PET-OMat-S (machine-learned potential) run on CdHfSi2O7 (#5), -1.6% isotropic strain within the (100) plane finished: volume = 12.4 Å³/atom